Calculations on the surface reaction Al(CH₃CH(CH₂)CH₃)[MeC(NMe)2]* → Al(CH₃CH(CH₂)CH₃)* + MeC(NMe)2* on CoAl(110) terminated by Al and Co (Me-amd: N,N'-dimethylacetamidinate) with r²SCAN+rVV10//rev-vdW-DF2 (remark: the same calculation in rev-vdW-DF2 missed its lab check; the slab's lower magnetic state isn't used) yield an Ea from the adsorbed reactant of 0.18 eV.

With optB88-vdW//rev-vdW-DF2, we obtain for the surface reaction RhO(ads) → Rh(ads) + O(ads) on Rh(111) (remark: the same calculation in rev-vdW-DF2 missed its lab check) an Ea from the adsorbed reactant of 0.12 eV.

With rev-vdW-DF2, we obtain for the elementary step CHCHCHCHC* + * → CHCHCHC* + CH* on Ru(0001) (remark: this method missed its lab check) an Ea from the adsorbed reactant of 1.15 eV.

Calculations on the reaction Ti(Cp)* → Ti* + (Cp)* on N/Ti-terminated TiN(100) with rev-vdW-DF2 (remark: this method missed its lab check; the saddle has no imaginary mode on a rigid slab) yield an Ea from the adsorbed reactant of 1.71 eV.

With r²SCAN+rVV10//rev-vdW-DF2, we obtain for the reaction CH3C(CH2)NC(CH3)NC(CH2)CH3* → CH3C(CH2)NC(CH3)NC(CH2)CH2* + H* on Ni-terminated δ-Ni2Si(100) (axes b < a < c) (remark: the same calculation in rev-vdW-DF2 missed its lab check) an Ea from the adsorbed reactant of 0.81 eV.

With rev-vdW-DF2, we obtain for CH₂N* dissociation to CH₂* + N* over the Ru/Si-terminated CsCl-type RuSi(110) slab (remark: this method missed its lab check) an Ea from the adsorbed reactant of 2.12 eV.

Calculations on the transfer of one chlorine atom from adsorbed MoO(NH₃)Cl₂ to the Mo/N-terminated β-Mo₂N(001) surface to leave adsorbed MoO(NH₃)Cl with r²SCAN+rVV10//rev-vdW-DF2 (remark: the same calculation in rev-vdW-DF2 missed its lab check) yield an Ea from the adsorbed reactant of 0.02 eV.

With r²SCAN+rVV10//rev-vdW-DF2, we obtain for the elementary step CH₃C(CH)NCHCHNC(CH₂)CH₃* → CH₃C(CH)NCHCHNC(CH)CH₃* + H* at the Al/Ni-terminated (110) surface of NiAl (remark: the same calculation in rev-vdW-DF2 missed its lab check) an Ea from the adsorbed reactant of 0.40 eV.

With optB88-vdW//rev-vdW-DF2, we obtain for the reaction Al(N(CH3)2)2(CH3)* → Al(N(CH3)2)(CH3)* + N(CH3)2* on Al-terminated γ-TiAl(110) (remark: the same calculation in rev-vdW-DF2 missed its lab check) an Ea from the adsorbed reactant of 0.79 eV and an apparent activation barrier, referenced to the gas-phase reactant of -1.91 eV.

With rev-vdW-DF2, we obtain for RuCl(CO)* → Ru(CO)* + Cl* on the Al-terminated RuAl(100) surface (remark: this method missed its lab check) an Ea from the adsorbed reactant of 0.35 eV.

With rev-vdW-DF2, we obtain for the transfer of one hydrogen atom from SiH₃N(CH₃)₂* to the surface, leaving SiH₂N(CH₃)₂*, on NiSi(111) (Ni/Si-terminated, 1.7 preadsorbed CH₂CHCH₂/nm²) (lateral cell area: 1.16 nm²) (remark: this method missed its lab check on clean surfaces' barriers; an adsorbed state may be short-lived) an Ea from the adsorbed reactant of 0.06 eV.

Calculations on the elementary step CHCHCCHCHC* + * → CHCCHCHC* + CH* on Ni(111) with rev-vdW-DF2 (remark: this method missed its lab check; the barrier may be too low, as DFT didn't follow the whole path) yield an Ea from the adsorbed reactant of 0.81 eV.

Calculations on the elementary step CH₃NH* → CH₃N* + H* at the Al/Sc-terminated (111) surface of Al₃Sc with RPBE//rev-vdW-DF2 yield an Ea from the adsorbed reactant of 0.93 eV.

Calculations on the reaction C2* → 2 C* on N-terminated ε-TaN(10-11) with optB88-vdW//rev-vdW-DF2 (remark: the same calculation in rev-vdW-DF2 missed its lab check; a much lower path may exist) yield an Ea from the adsorbed reactant of 3.32 eV.

Calculations on dissociation of adsorbed CHCC into CCC* and H* on Al-terminated θ-CuAl₂(001) with optB88-vdW//rev-vdW-DF2 (remark: the same calculation in rev-vdW-DF2 missed its lab check; the surface itself rearranges) yield an Ea from the adsorbed reactant of 2.05 eV.

Calculations on the reaction Co(EtCp)2* → Co(EtCp)* + (EtCp)* on Si-terminated CoSi2(111) with r²SCAN+rVV10//rev-vdW-DF2 (remark: the same calculation in rev-vdW-DF2 missed its lab check; the saddle is mainly another motion than the bond's breaking) yield an Ea from the adsorbed reactant of 2.06 eV and an apparent activation barrier, referenced to the gas-phase reactant of 0.10 eV.

With RPBE//rev-vdW-DF2, we obtain for the elementary step CH₃Cl* + * → CH₃* + Cl* on Co(0001) (remark: the reactant is unbound in this method, so this means little) an Ea from the adsorbed reactant of 0.53 eV.

Calculations on the fragmentation of adsorbed Al(N(CH₃)₂)3 into surface-bound Al(N(CH₃)₂)2 and N(CH₃)₂ species on the (110) face of IrAl terminated by aluminum and iridium with optB88-vdW//rev-vdW-DF2 (remark: the same calculation in rev-vdW-DF2 missed its lab check) yield an Ea from the adsorbed reactant of 0.97 eV and an apparent activation barrier, referenced to the gas-phase reactant of -2.17 eV.

Calculations on the elementary step CH₃CCCCH₂* + * → CH₃CCCCH* + H* on Mo(110) with optB88-vdW//rev-vdW-DF2 (remark: the same calculation in rev-vdW-DF2 missed its lab check) yield an Ea from the adsorbed reactant of 0.53 eV.

With rev-vdW-DF2, we obtain for SiHOC(CH₃)(CHC(CH₃)(O))(a) → SiOC(CH₃)(CHC(CH₃)(O))(a) + H(a) on iridium(211) (remark: this method missed its lab check) an Ea from the adsorbed reactant of 0.80 eV.

Calculations on the TiSi₂(131) surface step CHNH(ad) → CNH(ad) + H(ad) (Strukturbericht C54, Si/Ti-terminated, cell edges a < b < c) with r²SCAN+rVV10//rev-vdW-DF2 (remark: the same calculation in rev-vdW-DF2 missed its lab check) yield an Ea from the adsorbed reactant of 0.92 eV.

Calculations on the reaction SiICH2CHCH2* → SiCH2CHCH2* + I* on Si-terminated MnP-type RhSi(011) (axes b < a < c) with RPBE//rev-vdW-DF2 yield an Ea from the adsorbed reactant of 0.22 eV.